Within HSE06, a gallium-site vacancy in Ag$_2$InGaO$_4$ [P$\bar{3}$m1, trigonal] is found to have a transition level ε(-1/-2) measured from the VBM of 1.01 eV, a transition level ε(-1/-2) measured down from the CBM of 0.74 eV, a transition level ε(-2/-3) measured from the VBM of 1.22 eV and a transition level ε(-2/-3) measured down from the CBM of 0.53 eV.